With HISS, we obtain for MgZn2S2Te(100) surface in Imm2, orthorhombic (4.0 Å film) a calculated smallest direct gap of 3.341 eV.